Calculated properties

## disordered RuO₂ layer on Ru(0001), with 3.8 OH per nm² (a model of ruthenium's native oxide), reaction Hf(NMe2)4 → C8H23HfN4* + H* (by C-H scission; Hf(NMe2)4 = tetrakis(dimethylamido)hafnium) at a full inhibitor layer of (dimethylamino)trimethylsilane (bound by SiMe3(NMe2) + H* → SiC3H9* + C2H7N; 2.5 per nm²), 1.57 nm² cell
r2SCAN+rVV10 results
remark: one patch of a glass that a learned potential made
H–O distance between the reacting atoms in the transition state: 1.17 Å
C–H distance between the reacting atoms in the transition state: 1.41 Å
C–Ru distance between the reacting atoms in the transition state: 3.53 Å

## OH-terminated amorphous SiO₂ (4.1 OH nm⁻²), reaction O-H* + HfCp(OMe)3 → O-Hf(C5H5)(OMe)2* + MeOH (HfCp(OMe)3 = (cyclopentadienyl)trimethoxohafnium) at a full inhibitor layer of (dimethylamino)trimethylsilane (bound by SiMe3(NMe2) + H* → SiC3H9* + C2H7N; 2.8 per nm²), less one molecule per cell,, 1.45 nm² cell
r2SCAN+rVV10 results
remark: one patch of a glass that a learned potential made; the slab has a lower form
d_short(H-O) of the reacting pairs at the TS: 1.10 Å
longer reacting H-O distance at the transition state: 1.34 Å
d_short(Hf-O) of the reacting pairs at the TS: 2.11 Å
longer reacting Hf-O distance at the transition state: 2.34 Å

## bare Ru(0001), reaction [CH2O3S]H* + RuO4 → [CH2O3S]ORuO2(OH)* at a full inhibitor layer of methanesulfonic acid (bound by MeSO3H → CH3SO3* + ½ H2; 5.7 per nm²), 1.57 nm² cell
r2SCAN+rVV10 results
H–O distance between the reacting atoms in the transition state: 0.98 Å
C–O distance between the reacting atoms in the transition state: 2.54 Å
C–H distance between the reacting atoms in the transition state: 2.54 Å